{"compound": "B in place of C close to the boundary between the SiO2 film and the 4H-SiC(11-20) substrate", "system": "2.2 Å into the 4H-SiC from interface 1", "method": "DFT-HSE06", "remark": "one site in one model; includes a wider rearrangement of the stack; this method missed its lab check", "thermodynamic transition level ε(+2/+1) relative to the 4H-SiC valence band maximum [eV]": 0.00, "thermodynamic transition level ε(+1/-1) relative to the 4H-SiC valence band maximum [eV]": 1.12}